1. clean TiN(100), Hf atom (bonded to 4 N, and to N of the surface) of intact adsorbed Hf(NEtMe)4, adsorption density 0.56 nm⁻²: r2SCAN+rVV10 shortest bond length Hf-N 2.11 Å, longest bond length Hf-N 2.20 Å, bond length Hf-N (to the surface) 2.29 Å, height above the adsorbate-free surface's top heavy atom 2.4 Å
2. GaN(10-10) fully covered with Ga-OH and N-H groups (one OH per top Ga, one H per top N), Hf atom (in C8H25HfN4; bonded to 4 N, and to 2 O of the surface) of reacted Hf(NMe2)4 (split into C6H18HfN3 (on O) and C2H7N (with H from the slab, with no bond to the surface)), adsorption density 1.01 nm⁻²: r2SCAN+rVV10 (remark: other products may be lower) shortest bond length Hf-N 2.06 Å, longest bond length Hf-N 2.60 Å, shortest bond length Hf-O (to the surface) 2.02 Å, longest bond length Hf-O (to the surface) 2.39 Å, height above the adsorbate-free surface's top heavy atom 1.6 Å